Calculated properties

Cd4S3Se (Cm) by Stillinger-Weber (force field) -> atomic volume 25.5 Å3/atom
RuCuAl4 (R-3m), neutral Al antisite on the Ru site (Al_Ru), 24-atom supercell by GGA-PBEsol -> mean outward relaxation of the nearest neighbours around the defect 0.136 angstrom, maximum host-atom displacement Δr_max 0.146 angstrom
alpha-trisilicon tetranitride (P31c), S substitutional on N (S_N) (site 1 of 4), 1 of 16 replaced by r2SCAN+D4 (remark: doubtful: it includes the strain energy of another functional's geometry) -> energy of substitution 5.95 eV
yttrium hafnate (C2/m), (010) surface, film thickness 14.1 Å by HSE03 -> computed bandgap energy 4.75 eV
alpha-germanium(II) telluride (R3m), (11-20) surface, film thickness 16.9 Å by GGA-PBE -> CBM depth below vacuum 4.10 eV [experiment: GeTe (R3m): electron affinity = 4.2 eV (2e+20 carriers per cm³, from Al-Al2O3-GeTe junction, tunnelling)]
PdSeS (P2_1/c), Ir substitutional on Pd (Ir_Pd) (site 2 of 2), Ir doping level: 25% by GGA-PBEsol -> average distance from the dopant site to its 4 nearest neighbors 2.362 angstrom, ΔV/V (per-atom volumes) -7.362 %
Li4AlTaO6 (Amm2), (010) surface, 10.3 Å film by PBE0@PBE -> computed bandgap energy 5.95 eV
MgIn2Sb (Cm), (010) surface, film thickness 10.3 Å by GGA-PBEsol -> density of states N(E) averaged over approximately EF ± 0.2 eV 0.415 states/eV per atom